Computed values

zinc-blende SiC (3C, F-43m) with 3.12% Al substitution on the C sublattice (1.5×10²¹ dopants/cm³), periodic arrangement of neutral dopant atoms, cell size and shape as in the undoped r2SCAN bulk by r²SCAN (remark: not checked against measurements) -> mean linear eigenstrain of the cell 0.939 %, (Δa/a)/N_dopant 6.21 Å^3, computed strain-only band gap change ΔE_g on doping 0.018 eV
SnO2 (P42/mnm) with Ge on 6.25% of the Sn sites (1.7×10²¹ cm⁻³), periodic array of neutral dopants, at the undoped r2SCAN lattice by r²SCAN (remark: not checked against measurements) -> mean linear eigenstrain of the cell -0.489 %, relative change in lattice parameter c on relaxing the cell -0.605 %, lattice strain perpendicular to the c axis upon cell relaxation -0.430 %, (Δa/a)/N_dopant -2.83 Å^3, computed strain-only band gap change ΔE_g on doping 0.175 eV
monoclinic β polymorph of Ga2O3 (C2/m) with O-site I doping (site fraction 2.78%, dopant density 1.6×10²¹/cm³), periodic array of neutral dopants, site beside 3 Ga (1 of them tetrahedral), at the undoped r2SCAN lattice by r²SCAN (remark: not checked against measurements; forms that distort the whole host were lower) -> mean linear eigenstrain of the cell 1.283 %, lattice strain along a if the cell were freed 1.103 %, lattice strain along b if the cell were freed 0.909 %, lattice strain normal to a and b if the cell were freed 1.838 %, (Δa/a)/N_dopant 8.09 Å^3, computed strain-only band gap change ΔE_g on doping -0.313 eV
SiGe (space group F-43m) doped with Pb to 1.5×10²¹ cm⁻³ (6.25% substitution of Ge), neutral dopants arranged periodically in an ordered alloy, cell fixed to the undoped r2SCAN cell by r²SCAN (remark: not checked against measurements) -> mean linear eigenstrain of the cell 0.674 %, (Δa/a)/N_dopant 4.60 Å^3, computed strain-only band gap change ΔE_g on doping 0.031 eV
Cl-substituted 2H-WS2 (P63/mmc, 1.56% of S replaced, N_Cl = 5.7×10²⁰ cm⁻³), bulk layered solid, periodic dopant array in the neutral charge state, lattice constrained to that of the undoped solid (r2SCAN+rVV10) by r2SCAN+rVV10 (remark: not checked against measurements; rough, as the carriers share unlike valleys) -> mean linear eigenstrain of the cell -0.045 %, relative change in lattice parameter c on relaxing the cell -0.066 %, lattice strain perpendicular to the c axis upon cell relaxation -0.034 %, (Δa/a)/N_dopant -0.78 Å^3, computed strain-only band gap change ΔE_g on doping -0.003 eV
2H-MoTe2 (P63/mmc) with 12.5% of the Mo atoms replaced by Nb (1.6×10²¹ cm⁻³), bulk layered solid, periodic dopant array in the neutral charge state, lattice constrained to that of the undoped solid (r2SCAN+rVV10) by r2SCAN+rVV10 (remark: not checked against measurements; rough, as the carriers share unlike valleys) -> mean linear eigenstrain of the cell 0.092 %, relative change in lattice parameter c on relaxing the cell -1.048 %, lattice strain perpendicular to the c axis upon cell relaxation 0.662 %, (Δa/a)/N_dopant 0.57 Å^3, computed strain-only band gap change ΔE_g on doping -0.072 eV
C-doped SiGe (F-43m, 7.3×10²⁰ cm⁻³, 3.12% of Ge sites substituted), neutral dopants arranged periodically in an ordered alloy, cell fixed to the undoped r2SCAN cell by r²SCAN (remark: not checked against measurements) -> mean linear eigenstrain of the cell -0.672 %, (Δa/a)/N_dopant -9.18 Å^3, computed strain-only band gap change ΔE_g on doping -0.031 eV
SnO2 (P42/mnm) with F on 2.08% of the O sites (1.1×10²¹ cm⁻³), periodic array of neutral dopants, at the undoped r2SCAN lattice by r²SCAN (remark: not checked against measurements) -> mean linear eigenstrain of the cell 0.327 %, relative change in lattice parameter c on relaxing the cell 0.410 %, lattice strain perpendicular to the c axis upon cell relaxation 0.286 %, (Δa/a)/N_dopant 2.84 Å^3, computed strain-only band gap change ΔE_g on doping -0.117 eV
Ge (Fd-3m) with Tl on 0.781% of the Ge sites (3.4×10²⁰ cm⁻³), periodic array of neutral dopants, at the undoped r2SCAN lattice by r²SCAN -> mean linear eigenstrain of the cell 0.151 %, (Δa/a)/N_dopant 4.41 Å^3
Si-doped InP (F-43m, 6.1×10²⁰ cm⁻³, 3.12% of P sites substituted), neutral dopants in a periodic supercell, undoped r2SCAN+rVV10 lattice parameters by r²SCAN (remark: not checked against measurements) -> mean linear eigenstrain of the cell 0.078 %, (Δa/a)/N_dopant 1.27 Å^3, computed strain-only band gap change ΔE_g on doping -0.014 eV
InGaZnO4 (space group R3m) with 4% Sb substitution on the Ga sublattice (4.9×10²⁰ cm⁻³), crystalline, separate Ga and Zn layers, periodic dopants (q = 0), cell fixed to the undoped r2SCAN lattice by r²SCAN (remark: not checked against measurements) -> mean linear eigenstrain of the cell 0.229 %, relative change in lattice parameter c on relaxing the cell 0.199 %, lattice strain perpendicular to the c axis upon cell relaxation 0.244 %, (Δa/a)/N_dopant 4.67 Å^3, computed strain-only band gap change ΔE_g on doping -0.026 eV
In-substituted 4H-SiC (P63mc, 2.78% of C atoms replaced, dopant density 1.3×10²¹ cm⁻³), periodic array of neutral dopants, site beside 4 Si (hexagonal), at the undoped r2SCAN lattice, site symmetry 3m by r²SCAN (remark: not checked against measurements; another form is close in energy, and other methods may prefer it) -> mean linear eigenstrain of the cell 1.024 %, relative change in lattice parameter c on relaxing the cell 1.281 %, lattice strain perpendicular to the c axis upon cell relaxation 0.895 %, (Δa/a)/N_dopant 7.62 Å^3, computed strain-only band gap change ΔE_g on doping -0.018 eV
InGaZnO4 (R3m) with Al on 4% of the In sites (4.9×10²⁰ cm⁻³), crystal with Ga and Zn in separate layers, periodic array of neutral dopants, at the undoped r2SCAN lattice by r²SCAN (remark: not checked against measurements) -> mean linear eigenstrain of the cell -0.184 %, relative change in lattice parameter c on relaxing the cell -0.052 %, lattice strain perpendicular to the c axis upon cell relaxation -0.250 %, (Δa/a)/N_dopant -3.75 Å^3, computed strain-only band gap change ΔE_g on doping 0.018 eV
heavily tin-doped ZnO (P63mc, 6.25% of the zinc replaced, 2.6×10²¹ dopant atoms/cm³), periodic arrangement of neutral dopant atoms, cell size and shape as in the undoped r2SCAN bulk by r²SCAN (remark: not checked against measurements) -> mean linear eigenstrain of the cell 0.913 %, relative change in lattice parameter c on relaxing the cell 1.702 %, lattice strain perpendicular to the c axis upon cell relaxation 0.519 %, (Δa/a)/N_dopant 3.45 Å^3, computed strain-only band gap change ΔE_g on doping -0.055 eV
Si-doped InP (F-43m, 3.1×10²⁰ cm⁻³, 1.56% of P sites substituted), neutral dopants in a periodic supercell, undoped r2SCAN+rVV10 lattice parameters by r²SCAN (remark: not checked against measurements) -> mean linear eigenstrain of the cell 0.040 %, (Δa/a)/N_dopant 1.32 Å^3, computed strain-only band gap change ΔE_g on doping -0.007 eV
C-doped InAs (F-43m, 5.6×10²⁰ cm⁻³, 3.12% of As sites substituted), neutral dopants in a periodic supercell, undoped r2SCAN+rVV10 lattice parameters by r²SCAN (remark: not checked against measurements) -> mean linear eigenstrain of the cell -0.546 %, (Δa/a)/N_dopant -9.82 Å^3, computed strain-only band gap change ΔE_g on doping 0.090 eV
Sb-doped SiGe (F-43m, 3.7×10²⁰ cm⁻³, 1.56% of Si sites substituted), neutral dopants arranged periodically in an ordered alloy, cell fixed to the undoped r2SCAN cell by r²SCAN (remark: not checked against measurements) -> mean linear eigenstrain of the cell 0.134 %, (Δa/a)/N_dopant 3.65 Å^3, computed strain-only band gap change ΔE_g on doping 0.006 eV
Mo-doped β-Ga2O3 (C2/m, 1.67% of Ga sites substituted, 6.3×10²⁰ cm⁻³), periodic array of neutral dopants, site beside 6 O, at the undoped r2SCAN lattice by r²SCAN (remark: not checked against measurements) -> mean linear eigenstrain of the cell 0.152 %, lattice strain along a if the cell were freed 0.174 %, lattice strain along b if the cell were freed 0.196 %, lattice strain normal to a and b if the cell were freed 0.085 %, (Δa/a)/N_dopant 2.39 Å^3, computed strain-only band gap change ΔE_g on doping -0.035 eV
P-4m2 phase of Si3Ge with antimony substituted for 6.25% of its germanium atoms (7.5×10²⁰ dopants per cm³), neutral dopants arranged periodically in an ordered alloy, cell fixed to the undoped r2SCAN cell by r²SCAN (remark: not checked against measurements; rough, as the carriers share unlike valleys) -> mean linear eigenstrain of the cell 0.192 %, relative change in lattice parameter c on relaxing the cell 0.289 %, lattice strain perpendicular to the c axis upon cell relaxation 0.144 %, (Δa/a)/N_dopant 2.55 Å^3, computed strain-only band gap change ΔE_g on doping 0.006 eV
heavily cadmium-doped GaN (P63mc, 2.78% of the gallium replaced, 1.2×10²¹ dopant atoms/cm³), periodic arrangement of neutral dopant atoms, cell size and shape as in the undoped r2SCAN bulk by r²SCAN (remark: not checked against measurements) -> mean linear eigenstrain of the cell 0.324 %, relative change in lattice parameter c on relaxing the cell 0.448 %, lattice strain perpendicular to the c axis upon cell relaxation 0.263 %, (Δa/a)/N_dopant 2.66 Å^3, computed strain-only band gap change ΔE_g on doping -0.071 eV
S-doped GaAs (F-43m, 8.1×10²⁰ cm⁻³, 3.7% of As sites substituted), periodic arrangement of neutral dopant atoms, cell size and shape as in the undoped r2SCAN bulk by r²SCAN (remark: rough, as the carriers share unlike valleys) -> mean linear eigenstrain of the cell 0.116 %, (Δa/a)/N_dopant 1.43 Å^3
R3m InGaZnO4 with 25% of the Zn atoms replaced by Ta (3.1×10²¹ cm⁻³), crystal with Ga and Zn in separate layers, periodic array of neutral dopants, at the undoped r2SCAN lattice, site symmetry m by r²SCAN (remark: not checked against measurements; another form is close in energy, and other methods may prefer it) -> mean linear eigenstrain of the cell 1.459 %, relative change in lattice parameter c on relaxing the cell 2.009 %, lattice strain perpendicular to the c axis upon cell relaxation 1.184 %, (Δa/a)/N_dopant 4.76 Å^3, computed strain-only band gap change ΔE_g on doping -0.183 eV
InGaZnO4 (R3m) with Hf on 25% of the In sites (3.1×10²¹ cm⁻³), crystal with Ga and Zn in separate layers, periodic array of neutral dopants, at the undoped r2SCAN lattice by r²SCAN (remark: not checked against measurements) -> mean linear eigenstrain of the cell 0.374 %, relative change in lattice parameter c on relaxing the cell 0.450 %, lattice strain perpendicular to the c axis upon cell relaxation 0.336 %, (Δa/a)/N_dopant 1.22 Å^3, computed strain-only band gap change ΔE_g on doping -0.045 eV
InP (F-43m) with Se on 3.7% of the P sites (7.3×10²⁰ cm⁻³), periodic array of neutral dopants, at the undoped r2SCAN+rVV10 lattice by r²SCAN (remark: not checked against measurements; rough, as the carriers share unlike valleys) -> mean linear eigenstrain of the cell 0.372 %, (Δa/a)/N_dopant 5.12 Å^3, computed strain-only band gap change ΔE_g on doping -0.065 eV
Si3Ge (P-4m2) with Te on 6.25% of the Ge sites (7.5×10²⁰ cm⁻³), ordered alloy, periodic array of neutral dopants, at the undoped r2SCAN lattice by r²SCAN (remark: not checked against measurements; rough, as the carriers share unlike valleys) -> mean linear eigenstrain of the cell 0.224 %, relative change in lattice parameter c on relaxing the cell 0.392 %, lattice strain perpendicular to the c axis upon cell relaxation 0.140 %, (Δa/a)/N_dopant 2.97 Å^3, computed strain-only band gap change ΔE_g on doping 0.002 eV
InGaZnO4 (space group R3m) with 6.25% Ta substitution on the Ga sublattice (7.7×10²⁰ cm⁻³), crystalline, separate Ga and Zn layers, periodic dopants (q = 0), cell fixed to the undoped r2SCAN lattice by r²SCAN (remark: not checked against measurements) -> mean linear eigenstrain of the cell 0.435 %, relative change in lattice parameter c on relaxing the cell 0.264 %, lattice strain perpendicular to the c axis upon cell relaxation 0.521 %, (Δa/a)/N_dopant 5.68 Å^3, computed strain-only band gap change ΔE_g on doping -0.046 eV
Si:Ga (Fd-3m, 3.12 at.% substitutional, N_Ga = 1.5×10²¹ cm⁻³), periodic arrangement of neutral dopant atoms, cell size and shape as in the undoped r2SCAN bulk by r²SCAN -> mean linear eigenstrain of the cell 0.139 %, (Δa/a)/N_dopant 0.90 Å^3
Ge:In (Fd-3m, [In] = 6.8×10²⁰ cm⁻³, 1.56% of Ge sites), periodic arrangement of neutral dopant atoms, cell size and shape as in the undoped r2SCAN bulk by r²SCAN -> mean linear eigenstrain of the cell 0.253 %, (Δa/a)/N_dopant 3.71 Å^3
GaN (space group P6_3mc) doped with 6.1×10²⁰ cm⁻³ of Mg replacing 1.39% of the Ga atoms, periodic arrangement of neutral dopant atoms, cell size and shape as in the undoped r2SCAN bulk by r²SCAN (remark: not checked against measurements) -> mean linear eigenstrain of the cell 0.050 %, relative change in lattice parameter c on relaxing the cell 0.064 %, lattice strain perpendicular to the c axis upon cell relaxation 0.043 %, (Δa/a)/N_dopant 0.82 Å^3, computed strain-only band gap change ΔE_g on doping -0.011 eV
O-doped InAs (F-43m, 5.6×10²⁰ cm⁻³, 3.12% of As sites substituted), neutral dopants in a periodic supercell, undoped r2SCAN+rVV10 lattice parameters by r²SCAN (remark: not checked against measurements) -> mean linear eigenstrain of the cell -0.446 %, (Δa/a)/N_dopant -8.03 Å^3, computed strain-only band gap change ΔE_g on doping 0.074 eV
zinc-blende SiC (3C, F-43m) with 6.25% In substitution on the C sublattice (3.0×10²¹ dopants/cm³), periodic arrangement of neutral dopant atoms, cell size and shape as in the undoped r2SCAN bulk by r²SCAN (remark: not checked against measurements) -> mean linear eigenstrain of the cell 2.255 %, (Δa/a)/N_dopant 7.46 Å^3, computed strain-only band gap change ΔE_g on doping 0.044 eV
Si3Ge (P-4m2) with N on 12.5% of the Ge sites (1.5×10²¹ cm⁻³), ordered alloy, periodic array of neutral dopants, at the undoped r2SCAN lattice, site symmetry m by r²SCAN (remark: not checked against measurements; another form is close in energy, and other methods may prefer it) -> mean linear eigenstrain of the cell -1.025 %, relative change in lattice parameter c on relaxing the cell -0.954 %, lattice strain perpendicular to the c axis upon cell relaxation -1.060 %, (Δa/a)/N_dopant -6.80 Å^3, computed strain-only band gap change ΔE_g on doping -0.074 eV